{"formula": "In1 La1 O4 Rb2", "sg": "P2/m", "xc": "DFT-LDA", "CBM effective mass [m₀]": 0.30}
{"formula": "Au2 P1 Rb1 Se4", "sg": "I222", "case": "+2.25% biaxial strain in the (001) plane", "xc": "r²SCAN+SOC", "remark": "doubtful", "CBM effective mass [m₀]": 0.90}